With DFT (r2SCAN), we obtain for O-vacancy defect near the interface of an amorphous La₂O₃ film on amorphous SiO₂ (site in the amorphous SiO₂ film, 0.3 Å off interface 1, bonds to 2 lanthanum and 1 silicon) (remark: one site in one model; a metastable level in HSE06; not converged with the cell's size; the same calculation in HSE06 missed its lab check) a +2/+1 trap level above the valence band edge of amorphous La₂O₃ of 1.99 eV.